First-principles data

Task: estimate the DFT (r2SCAN) result for the (111) surface of NbZn2Ga [P42/mmc].
Answer: electron work function 4.2 eV

Task: estimate the DFT (r2SCAN) result for CoSc(BO₃)₂ [R3̄].
Answer: percentage of the positive CTE contribution offset by negative-Grüneisen modes at 300 K (r2SCAN) 0.00 % and fully quasi-harmonic mean linear thermal expansivity at T = 300 K computed with r2SCAN 4.8 ppm/K

Q: What does DFT (r2SCAN) give for Sc₃As₂Se (105) [Immm]?
A: The electron work function is 3.4 eV.

Q: What does r2SCAN+rVV10 give for Sm₂Hg₂W₃O₁₂(SO₄) [P1]?
A: The bulk modulus K is 35 GPa.

Q: What does Boltzmann equation in r2SCAN, with Rh's mass set to 58.9 give for spinel MgRh₂O₄ (temperature: 300, mass of: Rh, mass: 58.9)?
A: The directionally averaged κL at 300 K from the r2SCAN phonon BTE with one element's mass altered is 58.93 W m⁻¹ K⁻¹, the lattice thermal conductivity along the most conductive direction at 300 K (BTE, r2SCAN, atomic mass of one element changed) is 58.93 W m⁻¹ K⁻¹, the lowest directional κL at 300 K (r2SCAN, phonon BTE, mass of one element altered) is 58.93 W m⁻¹ K⁻¹, the ratio of maximum to minimum directional lattice thermal conductivity at 300 K from the Boltzmann transport equation with r2SCAN and an altered atomic mass for one element is 1.00, the isotopically pure average lattice thermal conductivity at 300 K (r2SCAN, BTE, one element's mass changed) is 60.23 W m⁻¹ K⁻¹ and the average phonon linewidth-to-frequency ratio at 300 K from the r2SCAN Boltzmann transport equation with the mass of one element modified is 0.41 %.

Q: What does DFT (r2SCAN) give for ThGe [Fm3̄m]?
A: The magnetization M is 0.0 Bohr magnetons per atom.

Task: estimate the G₀W₀@r2SCAN (with r2SCAN's spin-orbit coupling added) result for ZnGeN₂ [Pna2₁].
Answer: calculated direct bandgap Eg,dir (G0W0 with SOC) 3.19 eV and calculated energy difference between the lowest direct and fundamental quasiparticle gaps (G₀W₀ including spin–orbit coupling) 0.00 eV

Q: What does DFT (r2SCAN) give for Tl₂Si₂O₅ [Pbcn]?
A: The electron effective mass in the lightest direction is 0.43 mₑ, the m*e along the heaviest axis is 1.07 mₑ, the splitting between the lowest and next conduction bands at the conduction band minimum is 0.04 eV, the smallest splitting between the lowest and next conduction bands near the conduction band minimum is 0.00 eV, the energy separation between the CBM and the opposite-spin conduction band edge is 0.00 eV and the minimum eigenvalue of the hole effective-mass tensor is 1.58 mₑ.